First-principles data

PET-MAD-S 1.6 (machine-learned potential) predicts that SrAuSn2 [Cmcm] has a frequency of the lowest Γ-point optical mode (negative values denote imaginary frequencies) of -37.21 cm^-1.
PBEsol gives Ba2ScO4 [I4/mmm] a frequency of the lowest Γ-point optical mode (negative values denote imaginary frequencies) of 83.43 cm^-1.
PBEsol predicts that MoAl2 [Cmcm] has a frequency of the lowest Γ-point optical mode (negative values denote imaginary frequencies) of 159.4 cm^-1.
PET-OMat-S (machine-learned potential) predicts that HfTi4MoN6 [C2/m, no. 12] has a frequency of the lowest Γ-point optical mode (negative values denote imaginary frequencies) of 77.21 cm^-1.
PBEsol gives SrPdAl3 [I4mm, no. 107] a frequency of the lowest Γ-point optical mode (negative values denote imaginary frequencies) of 102.9 cm^-1.
PBEsol predicts that AlNbO4 [C2/c] has a frequency of the lowest Γ-point optical mode (negative values denote imaginary frequencies) of 164.1 cm^-1.
PBEsol predicts that Mo2RhNi [I4/mmm, no. 139] has a frequency of the lowest Γ-point optical mode (negative values denote imaginary frequencies) of 143.2 cm^-1.
PBEsol predicts that Sc6Te3SeS2 [C2/m, no. 12] has a frequency of the lowest Γ-point optical mode (negative values denote imaginary frequencies) of 80.47 cm^-1.
SevenNet-l3i5 (machine-learned potential) predicts that ZrTiAs2Te2 [Imm2, no. 44] has a frequency of the lowest Γ-point optical mode (negative values denote imaginary frequencies) of 66.18 cm^-1.
PET-OMAD-S (machine-learned potential) gives TiW8 [I4/mmm] a frequency of the lowest Γ-point optical mode (negative values denote imaginary frequencies) of 112.0 cm^-1.
PBEsol predicts that Pb2CdS3 [Cmcm, no. 63] has a frequency of the lowest Γ-point optical mode (negative values denote imaginary frequencies) of -56.95 cm^-1.
PET-OMat-S+D3(BJ) (machine-learned potential) predicts that PbZnSeTe [P3m1, no. 156] has a frequency of the lowest Γ-point optical mode (negative values denote imaginary frequencies) of 14.36 cm^-1.
SevenNet-0 (machine-learned potential) predicts that CaMg3Cu3 [P63/m, no. 176] has a frequency of the lowest Γ-point optical mode (negative values denote imaginary frequencies) of 35.79 cm^-1.
LDA gives SnZnSSe [R3m, no. 160] a frequency of the lowest Γ-point optical mode (negative values denote imaginary frequencies) of 38.31 cm^-1.
EAM (force field) predicts that PtAg8 [I4/mmm, no. 139] has a frequency of the lowest Γ-point optical mode (negative values denote imaginary frequencies) of 75.35 cm^-1.
PET-OMat-S (machine-learned potential) gives CdHg4ZnS6 [Cm] a frequency of the lowest Γ-point optical mode (negative values denote imaginary frequencies) of 26.36 cm^-1.
PET-OMAD-S (machine-learned potential) predicts that GaAl4As5 [I-4m2, no. 119] has a frequency of the lowest Γ-point optical mode (negative values denote imaginary frequencies) of 62.54 cm^-1.
PBEsol predicts that GdCuO3 [Pnma] has a frequency of the lowest Γ-point optical mode (negative values denote imaginary frequencies) of 72.91 cm^-1.
PET-MAD-S 1.6 (machine-learned potential) predicts that Sr3Pt4Ge2 [C2/m, no. 12] has a frequency of the lowest Γ-point optical mode (negative values denote imaginary frequencies) of 50.85 cm^-1.
r²SCAN predicts that ZrTiAs2 [P-3m1, no. 164] has a frequency of the lowest Γ-point optical mode (negative values denote imaginary frequencies) of 104.2 cm^-1.
PBEsol gives WPtCu [P4/nmm, no. 129] a frequency of the lowest Γ-point optical mode (negative values denote imaginary frequencies) of 56.03 cm^-1.
PBEsol predicts that FePt3Cu2 [Cmmm, no. 65] has a frequency of the lowest Γ-point optical mode (negative values denote imaginary frequencies) of 80.82 cm^-1.
MACE-MPA-0 (machine-learned potential) predicts that LaCuNiGe2 [P4/nmm, no. 129] has a frequency of the lowest Γ-point optical mode (negative values denote imaginary frequencies) of 61.99 cm^-1.
PBEsol predicts that Cr3Pd7 [C2/m, no. 12] (remark: not the ground state) has a frequency of the lowest Γ-point optical mode (negative values denote imaginary frequencies) of 79.48 cm^-1.